Simulation summary

WMo2ReS8 [Cm] by GFN1-xTB (tight binding) (remark: doubtful: it relaxed to a cell whose proportions differ from the given one's by over 8%) => volume 17 Å³/atom
Pt by DFT (PBEsol) => density of states within about 0.2 eV of the Fermi level 1.786 states/eV per atom, mean Fermi velocity 4.309 10⁵ m/s, shear modulus (Hill average) 67.03 GPa, Young's modulus (Hill average) 186.8 GPa, elastic constant C11 360.8 GPa, elastic constant C12 255.9 GPa [experiment: shear modulus = 64 GPa (approximate, sample dependent), Young's modulus = 168 GPa (fcc), C11 = 346.7 GPa (single crystal, 300 K), C12 = 250.7 GPa (single crystal, 300 K)]
In2PAs [R3m] by HSEsol => calculated smallest direct gap 0.487 eV
trigonal PtRhNiAl3 [P3m1, #156] by vdW-DF-C09 => density of states within about 0.2 eV of the Fermi level 0.514 states/eV per atom
tetragonal CaSrZr2O6 [P4/mmm, #123] by DFT-LDA => calculated band gap 3.2 eV
orthorhombic RuOS [Pmn2_1, #31], -0.8% biaxial strain in the (001) plane by SevenNet-l3i5 (machine-learned potential) (remark: doubtful: it relaxed to a cell whose proportions differ from the given one's by over 8%) => energy relative to the unstrained cell 0.685 meV/atom, mean in-plane stress, positive in tension -0.921 GPa
rhombohedral ScIn2GaO6 [R3, #146] by DFT (PBE) => calculated band gap 2.3 eV
tetragonal B2NP [P-4m2, #115] by MACE-MPA-0 (machine-learned potential) (remark: doubtful: it relaxed to a cell whose proportions differ from the given one's by over 8%) => lowest optical phonon at the zone centre (negative if imaginary) 313.3 cm⁻¹